Calculated properties

Task: estimate the PET-OMAD-S (machine-learned potential) result for ordered CdSiAs1.5P0.5 (C2, No. 5).
Answer: V/N 23.0 Å3/atom

Task: estimate the DFT-LDA result for Li2TlI3 (P-4m2).
Answer: V/N 31.2 Å3/atom

Q: What does BEEF-vdW give for Ba4S3O (P-43m, No. 215)?
A: The V/N is 38.9 Å3/atom.

Q: What does r²SCAN give for BeAg2I4 (I-42m, No. 121)?
A: The V/N is 35.5 Å3/atom.

Q: What does MACE-MPA-0 (machine-learned potential) give for Y3ScGa2Se6 (Cm, No. 8)?
A: The V/N is 24.6 Å3/atom.

Task: estimate the rVV10 result for HfTe3 (hafnium tritelluride) (P-1, No. 2).
Answer: V/N 30.3 Å3/atom

Task: estimate the r²SCAN result for Sc3CoZn2 (P4/mmm).
Answer: V/N 17.6 Å3/atom

Q: What does SevenNet-0 (machine-learned potential) give for Ag4SiCO6 (Pm, No. 6)?
A: The V/N is 13.2 Å3/atom.